Compound  Symmetry  Case  Functional  Remark  Result  observed
HfSiO₄  C2  -  MS2  doubtful: it includes the strain energy of another functional's geometry  formation energy from the elements -3.1 eV/atom  HfSiO4 (hafnon (zircon structure), I41/amd): formation enthalpy = -2050.6 kJ/mol (298 K, drop solution calorimetry)
Al₄Cd  R-3m  (10-11) slab, t_film = 5.0 Å  PBEsol  -  avg. NN distance rNN 2.633 Å; film thickness (nucleus to nucleus) 3.246 Å; minimum nearest-neighbour distance 2.594 Å  -